{"compound": "TlTaS₃", "space_group": "Pnma, no. 62", "method": "r2SCAN+D4", "formation enthalpy [eV atom⁻¹]": -0.97}
{"compound": "LBO (lithium triborate)", "system": "on the r2SCAN structure", "method": "HISS", "calculated band gap [eV]": 9.36, "observed": "band gap = 7.78 eV (298 K, direct)"}
{"compound": "K₄Nb₂S₁₁", "space_group": "Pca2₁, no. 29", "method": "optB88-vdW", "formation enthalpy [eV atom⁻¹]": -1.03}
{"compound": "SrSn₂Se₄", "space_group": "Fdd2, no. 43", "method": "PBEsol", "remark": "it relaxed far from the starting structure", "calculated band gap [eV]": 1.07}